Calculated properties

Formula; Space group; Case; Functional; Remark; Defect formation enthalpy ΔHf [eV]
Sc4AgAl3; Pmmm; neutral Al-on-Sc antisite (next to 4 Ag and 4 Al), 32-atom cell, from the pure elements; HSE06; doubtful: it includes the strain energy of another functional's geometry; 0.67
Nb2Co3Cu; R-3m; neutral Co-on-Nb antisite, 24-atom cell, from the pure elements; HSE06; doubtful: it includes the strain energy of another functional's geometry; -9.65
HfTiGe; P4/nmm; neutral Ge vacancy, 24-atom cell, from the pure elements; SevenNet-0 (machine-learned potential); -; 3.53
InZn₄Ag₃La₂; No. 115; neutral La on the Zn site (site 1 of 3), 30-atom host supercell, chemical potentials taken from the elemental phases; MACE-MPA-0 (machine-learned potential); -; 0.90
TiClI₂; No. 63; neutral missing I atom, 32-atom host supercell, chemical potentials taken from the elemental phases; MACE-MPA-0+D3(BJ) (machine-learned potential); -; 2.38
WMoSn; I4/mmm; neutral W vacancy, 30-atom cell, from the pure elements; PET-OMat-S (machine-learned potential); -; 3.36
Pd12Ag3Ge; P4/mmm; neutral Ge-on-Ag antisite (site 2 of 2), 32-atom cell, from the pure elements; PBEsol; -; -1.92
AlZr₅Sb₃; No. 193; neutral Zr on the Al site, 36-atom host supercell, chemical potentials taken from the elemental phases; PET-OMat-S (machine-learned potential); -; 2.45
ZnCd₇S₇Te; No. 160; neutral native S interstitial, 48-atom host supercell, chemical potentials taken from the elemental phases; r2SCAN; doubtful: the cell, or its vacuum, may be too small for this result; 0.73
Ni₅PdSe₈; No. 119; neutral missing Ni atom (4-fold site), 28-atom host supercell, chemical potentials taken from the elemental phases; PBEsol; -; 0.70
PtCo₆Ir; No. 47; neutral Co on the Ir site, 32-atom host supercell, chemical potentials taken from the elemental phases; r2SCAN; doubtful: it includes the strain energy of another functional's geometry; -0.52
W₃Se₂Te₄; No. 187; neutral missing W atom (next to 6 Te), 36-atom host supercell, chemical potentials taken from the elemental phases; MACE-MPA-0 (machine-learned potential); doubtful: it includes the strain energy of another functional's geometry; 1.81
IrCaNaH₆; No. 216; neutral Ir on the Na site, 72-atom host supercell, chemical potentials taken from the elemental phases; HSE06; doubtful: it includes the strain energy of another functional's geometry; 4.35
In₃AgRh₂La₃; No. 157; neutral La on the In site, 27-atom host supercell, chemical potentials taken from the elemental phases; PET-MAD-S 1.6 (machine-learned potential); -; 1.03
HgSb2; P-3m1; neutral O interstitial, 27-atom cell, Sb-rich; MACE-MPA-0 (machine-learned potential); -; -1.32
D019 PtCo₃; -; neutral missing Co atom, platinum-rich, 24 atoms/cell; HSE06; doubtful: it includes the strain energy of another functional's geometry; -0.66
C15 LuRh2; Fd-3m; neutral Lu vacancy, 24-atom cell, Lu-rich; PBEsol; -; 3.47
Ru2GeSi; Fm-3m; neutral Si vacancy, 32-atom cell, from the pure elements; r2SCAN; -; 1.13
Co₁₀ZrLa; No. 47; neutral H interstitial defect, 24-atom host supercell, chemical potentials taken from the elemental phases; PBEsol; -; -0.18
AuPd₄Ba₂Ge₃; No. 115; neutral missing Ge atom (4-fold site), 30-atom host supercell, chemical potentials taken from the elemental phases; r2SCAN; -; 0.37
NbTiO₄; No. 8; neutral missing O atom (site 8 of 9), 36-atom host supercell, chemical potentials taken from the elemental phases; MACE-MPA-0 (machine-learned potential); -; 5.14
PtRh₃La₂P₄; No. 21; neutral missing La atom, 30-atom host supercell, chemical potentials taken from the elemental phases; r2SCAN; -; 5.14
Ga₂RuLa₄; No. 1; neutral Ru on the La site (site 4 of 8), 28-atom host supercell, chemical potentials taken from the elemental phases; OFR2; doubtful: it includes the strain energy of another functional's geometry; 1.53
AlAgRuMo₅; No. 25; neutral O interstitial defect, 32-atom host supercell, chemical potentials taken from the elemental phases; PBEsol; -; -1.03